First-principles data

Calculations on a slab model of the orthorhombic Pbcn Hf0.5Zr0.5O2 (100) surface (free-standing, 6 cation layers) (Miller indices referred to a 4.9 × 5.7 × 5.2 Å cell, alternating Hf and Zr planes, 2 H2O adsorbed per 30 Å² cell on each surface) with PBEsol on r²SCAN+rVV10 geometries (remark: the same calculation in r2SCAN+rVV10 missed its lab check; the bare film is only metastable) yield a reaction energy per H2O taken up by the bare film (negative if exothermic) of -1.822 eV. Calculations on the homogeneous gas-phase protolytic reaction between IrH(CO)4 and HI producing IrI(CO)4 and H2 with PBE0-D3(BJ)//ωB97X-D3(BJ) (remark: the same calculation in ωB97M-V missed its lab check on transition metals' reaction enthalpies) yield an enthalpy of reaction at 298 K of -25.5 kJ/mol.